Q: What does r²SCAN give for Ga_Si–Va_Si in 4H-SiC (at the energy minimum of the migration path) (remark: a rival form or path lies close; the pair may not be bound; the supercell may bias an open shell's anisotropy; not checked against measurements)?
A: The lowest principal value of the force dipole tensor at defect charge q = -1, Fermi level at the top of the valence band (positive when it dilates the crystal) is -21.2 eV, the median eigenvalue of P_ij for q = -1 and E_F = E_v (positive = lattice expansion) is -5.5 eV and the maximum eigenvalue of the elastic dipole tensor P_ij for q = -1 and E_F = E_VBM (positive = expansive) is 7.0 eV.